DD-r²SCANH with spin-orbit coupling predicts that LuAlO3 (P63/mmc) has a DD-r²SCANH E_g(min. direct) − E_g(fundamental) of 0.38 eV.
VASP (PBEsol) gives SnSe doped to 10^19.9 cm⁻³ with lithium and grown at 500 °C with the anion chemical potential a fraction 1 of the way from the anion-poor to the anion-rich limit a log₁₀ of the valence-band hole concentration in cm⁻³ of 20.19 and a log₁₀ of the charge carried by compensating defects in e per cm³ of 14.55.
r²SCAN+rVV10 gives rock-salt ThAs a magnetic moment per atom of 0.00 Bohr magnetons per atom.
DFT (r2SCAN) gives Pr₂Ni₃As₂P₂ (P-4m2) a mean atomic volume of 17.2 A^3/atom.